Task: estimate the DFT-LDA result for a bilayer of PtSSe (S-Pt-Se from the bottom) on SnS2 in AbC BcA stacking (sites lettered from the bottom, anions in capitals, strained to a common lattice) (remark: not checked against measurements).
Answer: energy relative to AbC AbC stacking 20.05 meV per unit cell, interlayer spacing between the facing atomic planes 2.719 Å, electrostatic potential step (vacuum above minus below) 628.6 mV, interlayer shear mode of rigid layers 20.2 cm-1 and interlayer breathing mode of rigid layers 35.8 cm-1

Task: estimate the r²SCAN result for one excess Ti atom in hydrogenated a-SiCN at 21 at.% H (in the 0 charge state, mean over the most stable site of each cell) (remark: this method missed its lab check; the glass is a bond-switching model; the guest binds to a flaw of the glass in some cells).
Answer: distance from Ti to its nearest atom 1.82 Å